Computed values

Crystal	Case	Theory	Remark	Mole fraction x at the 1 Torr vapor-pressure temperature
gaseous Mo4F20 in the saturated vapor over solid Mo4F20	molecular solid, C2/m, 1 f.u. per primitive cell	rev-vdW-DF2	this method missed its lab check on differences between like compounds; melting and decomposition are ignored; the crystal's vibrations may need more k-points; a very soft mode may overstate the entropy and pressure; this functional's sublimation energies depend on the pseudopotentials	1
gaseous W2Cl10 in the saturated vapor over solid W2Cl10	molecular crystal (hypothetical), prototype: Mo analogue, space group: P-1, f.u. per primitive cell: 1	PBE0-D4//rev-vdW-DF2	the same calculation in rev-vdW-DF2 missed its lab check on differences between like compounds; melting and decomposition are ignored; the crystal's vibrations may need more k-points; the crystal's electronic state is unsure	0.00050
gaseous Ta2I10 in the saturated vapor over solid Ta2I10	molecular crystal, space group P-1, 1 formula unit per primitive cell, hypothetical packing copied from the Nb analogue	r²SCAN-D4//rev-vdW-DF2	the same calculation in rev-vdW-DF2 missed its lab check on differences between like compounds; melting and decomposition are ignored; the crystal's vibrations may need more k-points	1.7e-06
gaseous Ta4F20 in the saturated vapor over solid Ta4F20	molecular solid, C2/m, 1 f.u. per primitive cell	rev-vdW-DF2	this method missed its lab check on differences between like compounds; melting and decomposition are ignored; a very soft mode may overstate the entropy and pressure; this functional's sublimation energies depend on the pseudopotentials	0.99
gaseous Nb2Br10 in the saturated vapor over solid Nb2Br10	molecular crystal, space group P-1, 1 formula unit per primitive cell	PBE0-D4//rev-vdW-DF2	the same calculation in rev-vdW-DF2 missed its lab check on differences between like compounds; melting and decomposition are ignored	4.6e-06
gaseous Co2(CO)8 in the saturated vapor over solid Co2(CO)8	molecular solid, space group: P21/m, formula units per primitive cell: 4	r²SCAN-D4//rev-vdW-DF2	the same calculation in rev-vdW-DF2 missed its lab check on differences between like compounds; melting and decomposition are ignored; this method overstates metal-organics' vapor pressures, on average over tenfold	1
gaseous Y2(C4H14NSi2)6 in the saturated vapor over solid Y2(C4H14NSi2)6 (C4H14NSi2 has SMILES C[SiH](C)[N-][SiH](C)C)	molecular solid, space group: P-1, formula units per primitive cell: 2	rev-vdW-DF2	this method missed its lab check on differences between like compounds; melting and decomposition are ignored; this method overstates metal-organics' vapor pressures, on average over tenfold; this functional's sublimation energies depend on the pseudopotentials	1.2e-07
gaseous IrF5 in the saturated vapor over solid Ir4F20	molecular crystal, P21/c symmetry, primitive-cell Z = 2, hypothetical structure with the Rh analogue as template	r²SCAN+rVV10//rev-vdW-DF2	the same calculation in rev-vdW-DF2 missed its lab check on differences between like compounds; melting and decomposition are ignored; the crystal's vibrations may need more k-points	1.2e-06